hexagonal magnesium boronitride
functional: r2SCAN+rVV10
computed bandgap energy: 1.8 eV

Be10Mn4LuSiAs9 (Cm)
functional: HSE
computed bandgap energy: 0.7 eV

W2Ta2Ba3Rb2O15 (P-3m1)
functional: HSE
computed bandgap energy: 4.7 eV

BiMg2AlTe2 (P3m1)
functional: G0W0 with spin-orbit coupling
computed bandgap energy: 1.0 eV

Mg4GeO6 (R-3m)
functional: HSE
computed bandgap energy: 5.2 eV

Al6TeO12 (P-1)
functional: HSE
computed bandgap energy: 4.4 eV

Be2GeO4 (Pnnm)
functional: r²SCAN
computed bandgap energy: 4.8 eV

CuGe2O5 (Pnma)
functional: HSE
computed bandgap energy: 4.3 eV

Ag2TeCl6 (P-31m)
functional: HSE
computed bandgap energy: 2.3 eV

V2O5 (P6/mmm)
functional: HSE
computed bandgap energy: 1.2 eV
experiment: V2O5 (orthorhombic, Pmmn): optical gap = 2.2 eV (single crystal, optical absorption edge)

α-plumbic oxide
functional: HSE
computed bandgap energy: 0.3 eV
experiment: PbO2 (β, P42/mnm): optical gap = 1.7 eV

ZrO3 (P21/m)
functional: HSE
computed bandgap energy: 5.3 eV

Sc2PbBa2S6 (C2/c)
functional: HSE
computed bandgap energy: 2.7 eV

In3BiPb2S8 (C2/m)
functional: HSE
computed bandgap energy: 0.7 eV

InGaAs2 (I-42d)
functional: HSE
computed bandgap energy: 0.9 eV
experiment: Ga0.5In0.5As (alloy, F-43m): band gap = 0.72 eV (polycrystal, 300 K, direct, n = 5e16 to 2.5e18 cm-3, photoconductivity)

SnCoFeTa2Sb (R3m)
functional: r2SCAN+rVV10
computed bandgap energy: 1.3 eV

Al3Ca2O6 (I-43m)
functional: HSE
computed bandgap energy: 1.8 eV

1T-platinum disulphide
functional: DD-r2SCANH with spin-orbit coupling
computed bandgap energy: 0.7 eV
experiment: band gap = 0.95 eV (layer-type structure)

zinc diarsenide (I4122)
functional: HSE
computed bandgap energy: 1.0 eV
experiment: ZnAs2 (P21/c): band gap = 0.92 eV

AlBeMgAgTe4 (I-4)
functional: HSE
computed bandgap energy: 2.9 eV

PaBi3Ca2Sr2O12 (P1)
functional: HSE
computed bandgap energy: 1.5 eV

CaGa2AlON3 (P3m1)
functional: DD-r2SCANH with spin-orbit coupling
computed bandgap energy: 4.4 eV

Ta2Au3Cu3Te8 (R3m)
functional: r2SCAN+rVV10
computed bandgap energy: 1.2 eV

TiPtO4 (Cmmm)
functional: r²SCAN
computed bandgap energy: 0.1 eV